Simulation summary

At the optB88-vdW level, Ag₂HgSe₄ (#88) shows a volume of 24 Å³/atom.